A Br atom (in Br3Hf; bonded to Hf, and to Hf of the surface; Br-Hf 2.66 Å, Br-surface Hf 2.87 Å) of the adsorbed product of the step O-H* + HfBr4 → O-HfBr3* + HBr on hydroxylated (-111) surface of monoclinic HfO2 with 2.3 terminal and 2.3 bridging OH groups per nm² (adsorbed at an areal density of 0.76/nm²) was studied in r2SCAN on r2SCAN+rVV10 geometries (remark: the product may have lower forms), where its Bader charge of Br (ground state) equals -0.63 e, its Bader charge of Br (with the core hole, counting its charge) equals 0.07 e and its adsorbate's gain of Bader electrons with the core hole (which overstates the charge transfer) equals 0.23.